Compound & Symmetry & Case & Functional & Remark & Result \\
\hline
TiN(100) (bare) versus OH-terminated a-SiO$_2$ at 4.1 per nm² & - & initial uptake of MoCl5 after the inhibitor acetylacetone (enol) (100 Pa; a full layer wherever it stays), precursor gas at 10 Pa & transition-state theory on optB88-vdW//r2SCAN+rVV10 (no better than guessing on published processes) & r2SCAN+rVV10 missed its lab check on sticking probabilities; first steps on ideal surfaces, not a film's selectivity; one patch of a glass that a learned potential made; the limits are for a further step that takes 1 s or no time; the slab has a lower form; this approach missed its lab check on selectivity; uptake on SiO2 may be too low; uptake on TiN(100) may be too high & lower bound on log₁₀(r_TiN(100)/r_SiO$_2$) at 400 °C -6.0; lower bound on log₁₀(r_TiN(100)/r_SiO$_2$) at 550 °C -7.7; upper limit of lg(R_TiN(100)/R_SiO$_2$) at T = 400 °C 0.4; upper limit of lg(R_TiN(100)/R_SiO$_2$) at T = 550 °C -1.2 \\
amorphous InGaZnO$_4$ quenched at 270 K/ps & - & 24 In atoms, pristine, quenched model 8 & r²SCAN & not checked against measurements; a learned potential made the glass & average initial-state In 1s binding energy shift of the 15 atoms coordinated by 5 O, relative to the average over all In atoms 0.10 eV; average initial-state In 1s binding energy shift of the 9 atoms coordinated by 6 O, relative to the average over all In atoms -0.16 eV \\
O vacancy near the o-Hf$_{0.5}$Zr$_{0.5}$O$_2$(100)/a-SiO$_2$ interface & - & 4.5 Å into orthorhombic Hf$_{0.5}$Zr$_{0.5}$O$_2$ from interface 1, site bonded to 2 Hf + 1 Zr & HSE06 & one site in one model; this method missed its lab check & ε(+1/0) − E$_{VBM}$, a-SiO$_2$ 4.83 eV; E$_C$ − E$_t$ (+1/0, a-SiO$_2$) 2.65 eV \\
WSi$_2$ (tungsten disilicide) & I4/mmm, tetragonal & O in an interstitial position & RPBE + defect scattering theory & not checked against measurements; only the initial slope, as a whole at.% may add far less & orientationally averaged specific residual resistivity (dilute limit) 34.0 μΩ cm per at.% \\
alpha-Al2O3 & R-3c & P on O's site, neutral, 1 unpaired electron, 1e20 defects/cm³, averaged over directions & r2SCAN + T-matrix and Boltzmann transport & this method missed its lab check; leaves out scattering by the defect's spin or reorientation & κ$_{ph}$ at T = 200 K 48.7 W/mK; κ$_{ph}$ at T = 400 K 21.9 W/mK; κ$_{ph}$ at T = 600 K 15.0 W/mK \\
non-crystalline In-Ga oxide of metal composition In:Ga = 3:1 & - & O atom (bonded to 3 In and 1 Ga; 3.07 Å from the defect) at interstitial H (charge -1; as a hydroxyl; nearest metals In at 2.6 Å, In at 2.6 Å, In at 2.7 Å, Ga at 2.8 Å and Ga at 2.9 Å) & r²SCAN & such values missed their lab check; a learned potential made the glass; it may ionize in a larger cell; metals trap two of the electrons, and in HSE06 such forms are almost never as stable as charge +1 & ¹⁷O NMR quadrupolar coupling parameter C_Q -2.51 MHz; asymmetry parameter of the nuclear quadrupole interaction 0.49 \\
Zr$_3$Te & I$\bar{4}$, tetragonal & - & r²SCAN & - & unit-cell edge length a 11.395 angstrom; c lattice constant 5.663 angstrom \\
Y + Ba system (two neutral atoms in free space) & - & pair energy minus the sum of the isolated-atom energies, lowest state found & scalar-relativistic MP2 & not checked against measurements & V(r = 0.8 Å) 636.1 eV; V(r = 0.9 Å) 411.6 eV; V(r = 1 Å) 277.8 eV; V(r = 1.1 Å) 191.6 eV; V(r = 1.2 Å) 132.9 eV; V(r = 1.3 Å) 93.19 eV \\